Calculated properties

crystal  symmetry  case  method  remark  formation energy E_f [eV]
Cu5Sn  F-43m  neutral Cu vacancy (16-fold site), 24-atom cell, Cu-rich  DFT (LDA)  doubtful: it includes the strain energy of another functional's geometry  0.48
CaLa6Te8  I4/mmm  neutral Te vacancy (5-fold site), 30-atom cell, from the pure elements  DFT (LDA)  doubtful: it includes the strain energy of another functional's geometry  4.36